First-principles data

Nb$_2$PdSe$_6$ (space group C2/m) / r2SCAN meta-GGA / theoretical density 6.05 g/cm3 / ΔE vs. competing phases -2 meV atom⁻¹ / cohesive energy of the solid 4.38 eV per atom / DOS(E$_F$) 0.17 per eV per atom
BaSr2MgSi2O8 (space group P-3m1) / r2SCAN meta-GGA / theoretical density 4.72 g/cm3 / ΔE vs. competing phases -16 meV atom⁻¹ / cohesive energy of the solid 6.07 eV per atom
O$_6$RuSr$_3$ (space group R$\bar{3}$) / r2SCAN meta-GGA / theoretical density 4.85 g/cm3 / ΔE vs. competing phases 49 meV atom⁻¹ / cohesive energy of the solid 5.18 eV per atom / DOS(E$_F$) 0.57 per eV per atom
Ag$_2$F$_3$ (space group R$\bar{3}$c) / r2SCAN meta-GGA / theoretical density 5.94 g/cm3 / ΔE vs. competing phases 54 meV atom⁻¹ / cohesive energy of the solid 2.87 eV per atom / DOS(E$_F$) 0.60 per eV per atom
C$_2$Ca$_3$Pd$_7$ (space group R$\bar{3}$m) / r2SCAN meta-GGA / theoretical density 7.47 g/cm3 / ΔE vs. competing phases 251 meV atom⁻¹ / cohesive energy of the solid 4.48 eV per atom / DOS(E$_F$) 0.23 per eV per atom
La$_2$O$_9$Si$_3$ (space group P6$_3$/m) / r2SCAN+rVV10 / theoretical density 4.23 g/cm3 / ΔE vs. competing phases 56 meV atom⁻¹ / cohesive energy of the solid 6.83 eV per atom
Zn3WN4 (space group Pmn21) / r2SCAN meta-GGA / theoretical density 7.43 g/cm3 / ΔE vs. competing phases -188 meV atom⁻¹ / cohesive energy of the solid 4.36 eV per atom
NbNi15Sb4 (space group P4/mmm) / r2SCAN meta-GGA / theoretical density 9.70 g/cm3 / ΔE vs. competing phases 39 meV atom⁻¹ / cohesive energy of the solid 4.44 eV per atom / DOS(E$_F$) 0.71 per eV per atom
Mn$_3$Ni (space group I4/mmm) / r2SCAN meta-GGA / theoretical density 7.19 g/cm3 / ΔE vs. competing phases 22 meV atom⁻¹ / cohesive energy of the solid 3.71 eV per atom / DOS(E$_F$) 0.59 per eV per atom
LiMgVO4 (space group Cmcm) / r2SCAN meta-GGA / theoretical density 3.24 g/cm3 / ΔE vs. competing phases -5 meV atom⁻¹ / cohesive energy of the solid 5.50 eV per atom
BiO$_{10}$V$_5$ (space group P1) / r2SCAN+U / theoretical density 5.67 g/cm3 / ΔE vs. competing phases 9 meV atom⁻¹
Al$_2$MgSe$_4$ (space group I$\bar{4}$) / r2SCAN+rVV10 / theoretical density 3.72 g/cm3 / ΔE vs. competing phases -20 meV atom⁻¹ / cohesive energy of the solid 4.02 eV per atom